Within PBEsol on r2SCAN+rVV10 geometries, a free-standing (111) slab of monoclinic (P21/c) ZrO2 with 5 cation layers (2 O replaced by 2 F apiece on each surface per 49 Å² cell) (remark: not checked against measurements) is found to have a surface energy (mean of both faces, relative to the crystal and free HF and H2O at 0 K) of 0.02 J m-2, an E_rel w.r.t. bulk monoclinic P21/c, HF(g) and H2O(g) at 0 K of 5.9 meV per cation, a substitution energy per O replaced with 2 F, relative to the clean slab, with HF as reactant and H2O as by-product (negative if exothermic) of -1.949 eV and an absolute value of the vacuum-level discontinuity across the film of 0.00 eV.
Within one-shot HSE06 on r2SCAN+rVV10 orbitals and geometries, an isolated slab with 6 metal-atom layers built from bulk antipolar Pbca HfO2 in the (001) orientation (indices based on a 10.0 × 5.2 × 5.0 Å unit cell, +3% in-plane biaxial strain, no adsorbates) (remark: not checked against measurements) is found to have a surface energy (mean of both faces, relative to the equally strained crystal) of 1.60 J m-2, an energy relative to the unstrained bulk monoclinic (P21/c) phase of 604.9 meV per cation and an energy of the bulk counterpart under the same strain above the strain-free bulk P21/c phase of 146.5 meV per cation.
Within one-shot HSE06 on r2SCAN+rVV10 orbitals and geometries, a free-standing (-111) slab of monoclinic (P21/c) Hf0.5Zr0.5O2 with 5 cation layers (interleaved Hf and Zr planes, top and bottom surfaces each with 1 HF adsorbed per 44 Å² cell) (remark: not checked against measurements) is found to have a surface energy (mean of both faces, relative to the crystal and free HF at 0 K) of 0.44 J m-2, an E_rel w.r.t. monoclinic P21/c bulk and HF(g) at 0 K of 119.8 meV per cation and an adsorption energy per HF relative to the bare film (negative if favorable) of -1.772 eV.